Simulation summary

| Compound | Symmetry | Case | Functional | Cr s contribution to the DOS at the Fermi level of the freestanding layer [%] | Relative Cr d orbital weight at the Fermi energy of a free-standing single layer [%] | S s contribution to the DOS at the Fermi level of the freestanding layer [%] | S p-orbital character of the states at E$_{F}$ in the freestanding monolayer [%] | Se s contribution to the DOS at the Fermi level of the freestanding layer [%] | Se p-orbital character of the states at E$_{F}$ in the freestanding monolayer [%] |
|---|---|---|---|---|---|---|---|---|---|
| CrTi$_{3}$Se$_{6}$S$_{2}$ | #12 | orbitals: Cr S Se Ti | r²SCAN+rVV10 | 0.00 | 14 | 0.00 | 13 | 1 | 50 |